Crystal  Space group  System  Theory  Result
ordered In0.75Al0.25P0.75As0.25  Cm  in the In3AlP3Sb lattice  r²SCAN  min. optical phonon freq. at Γ (imag. as negative) 56.38 1/cm
CaLa2Ir  R3m  -  PET-OMat-S (machine-learned potential)  min. optical phonon freq. at Γ (imag. as negative) 54.55 1/cm
In3TiRh4  P4/mmm  -  r²SCAN  min. optical phonon freq. at Γ (imag. as negative) 103.2 1/cm
CsHHfF6  P1  -  HSE  min. optical phonon freq. at Γ (imag. as negative) 24.23 1/cm
HgAl4As4Se  R3m  in the HgGa4As4Se lattice  HSE  min. optical phonon freq. at Γ (imag. as negative) 28.01 1/cm
PdNiSn4  P4/mmm  -  MACE-MPA-0 (machine-learned potential)  min. optical phonon freq. at Γ (imag. as negative) 60.10 1/cm
L12 Ni3In  -  -  GGA-PBEsol  min. optical phonon freq. at Γ (imag. as negative) 133.7 1/cm
Ag2SrGeCl6  R3  -  GGA-PBEsol  min. optical phonon freq. at Γ (imag. as negative) 39.77 1/cm; relative permittivity εr (electronic contribution, averaged over directions) 4.160; mean long-wavelength refractive index 2.039; optical anisotropy Δn (ne − no) -0.028
ZnSc2ZrN4  I-4  -  GGA-PBEsol  min. optical phonon freq. at Γ (imag. as negative) 160.5 1/cm
HfNi4Au  F-43m  -  r²SCAN  min. optical phonon freq. at Γ (imag. as negative) 123.2 1/cm
CdZrCu4  F-43m  -  PET-OMat-S (machine-learned potential)  min. optical phonon freq. at Γ (imag. as negative) 105.4 1/cm
C49 ZrSi2  -  biaxially strained by -1% in the (001) plane  r²SCAN  min. optical phonon freq. at Γ (imag. as negative) 157.0 1/cm
Mg2Cd4TeSSe4  C2/m  biaxially strained by -2.25% in the (001) plane  N12  min. optical phonon freq. at Γ (imag. as negative) -44.14 1/cm
NaTlSe2  P-6m2  -  PET-OMAD-S (machine-learned potential)  min. optical phonon freq. at Γ (imag. as negative) 22.92 1/cm
CaC2N2Se2  C2/c  +3.6% uniaxial strain along [010], other dimensions held  GGA-PBEsol  min. optical phonon freq. at Γ (imag. as negative) 35.31 1/cm
Sr2NbO4  I4/mmm  pressurized to 20 GPa  MACE-MPA-0 (machine-learned potential)  min. optical phonon freq. at Γ (imag. as negative) 120.1 1/cm
ordered Ta0.5Nb0.5C  R3m  -  GGA-PBEsol  min. optical phonon freq. at Γ (imag. as negative) 166.3 1/cm
AsTe2  C2/m  -  LDA  min. optical phonon freq. at Γ (imag. as negative) 47.94 1/cm
NaHS  I4/m  -  GGA-PBEsol  min. optical phonon freq. at Γ (imag. as negative) 38.58 1/cm; relative permittivity εr (electronic contribution, averaged over directions) 3.795; mean long-wavelength refractive index 1.948; optical anisotropy Δn (ne − no) -0.145
Sn3SiGe4  Cm  -3% uniaxial strain along [001]  PET-OMat-S (machine-learned potential)  min. optical phonon freq. at Γ (imag. as negative) 32.16 1/cm
Cd4Mg2Se5Te  P3m1  pressurized to 0.5 GPa  r²SCAN  min. optical phonon freq. at Γ (imag. as negative) 21.17 1/cm
antifluorite Li2Te  -  -  LC-ωPBE  min. optical phonon freq. at Γ (imag. as negative) 267.6 1/cm
WMo2STe3Se2  Cm  biaxially strained by -3% in the (001) plane  r²SCAN+rVV10  min. optical phonon freq. at Γ (imag. as negative) 87.74 1/cm
MnAl  Pm-3m  biaxially strained by +1.6% in the (110) plane, cell otherwise fixed  r²SCAN  min. optical phonon freq. at Γ (imag. as negative) 283.1 1/cm